DFT results

[hybrid DFT (HSE06)] Cs2FeVSe4 [P4222]: mean altermagnetic spin-splitting energy calculated with the HSE06 hybrid functional = 0.137 eV
[DFT (r2SCAN)] V6IrSi [Pm-3]: volume = 13.1 Å³ per atom
[r²SCAN+rVV10] WNi3P4 [P63/mmc]: volume = 12.8 Å³ per atom
[r²SCANh] Sr27Se20S6 [Fm-3m] (remark: the crystal is unstable): ΔE for loss of solid elemental Se = 4.80 eV per Se atom
[DFT (r2SCAN)] MnGaSi [P4mm]: net magnetization = 0.73 μB per atom
[DFT (r2SCAN)] Ru2WReO8 [Pnn2]: volume = 10.4 Å³ per atom
[r²SCAN+DMFT at 600 K with a fixed double counting] LaYFe2Si2 [P4/nmm], double counting: fixed, bands: r2scan, kelvin: 600: share of the density of states projected onto magnetic ions at the poorer gap edge in dynamical mean-field theory (0 if there is no gap or a wide band sets it) = 0.00 %
[r²SCAN+rVV10] ScC3N5 [P21/c]: ΔEf = -0.52 eV/atom
[r²SCAN+rVV10] Mn2Au3Sb3 [C2/m]: net magnetization = 0.00 μB per atom
[r²SCAN+rVV10] Ge4TeSe3 [R3m]: ΔEf = -0.13 eV/atom
[r²SCAN+rVV10] In2V2Te5 [P-3m1] (remark: the magnetic order is undecided): net magnetization = 0.00 μB per atom
[DFT (r2SCAN)] PdNbO4 [P21/c]: volume = 11.6 Å³ per atom
[DFT (r2SCAN)] ScFe2Sn [I4/mmm]: net magnetization = 0.00 μB per atom
[DFT (r2SCAN)] Ca3YAlTi3O12 [P1], (001) surface: γ_surf = 1.37 J m-2
[r²SCAN+rVV10] PrB2O4Cl(010) slab [P21]: γ_surf = 0.34 J m-2
[r²SCAN+U+rVV10] Mg3Co9Si16O39(CN)F9 [P1]: theoretical VBM–CBM gap = 3.35 eV
[DFT (r2SCAN)] ScAl2N3 [Pnma]: ρ = 3.52 g/cm^3, decomposition energy (negative if stable) = 276 meV atom⁻¹, crystal binding energy relative to isolated atoms = 5.80 eV/atom
[DFT (r2SCAN)] Sc3N [P-3m1] (remark: the magnetic order is undecided): net magnetization = 0.16 μB per atom
[DFT (r2SCAN)] ThNi2 [P6/mmm]: ρ = 10.68 g/cm^3, decomposition energy (negative if stable) = 36 meV atom⁻¹, crystal binding energy relative to isolated atoms = 5.45 eV/atom, total DOS at the Fermi energy = 1.08 per eV per atom
[DFT (r2SCAN)] SrSb2B2O7 [R32]: B0 = 91 GPa
[hybrid DFT (HSE06)] pseudowollastonite-type BaGeO3: ΔEf = -2.38 eV/atom
[r²SCAN+rVV10] AgCd2InS4 [Cmmm]: ΔEf = -0.65 eV/atom
[HSEsol] BaSb2Te4 [I-42d]: theoretical smallest direct gap = 1.62 eV, theoretical band-gap energy (incl. SOC) = 1.25 eV, ρ = 5.95 g/cm^3, decomposition energy (negative if stable) = 100 meV atom⁻¹
[r²SCAN+rVV10] MgAlPO [P2]: net magnetization = 0.00 μB per atom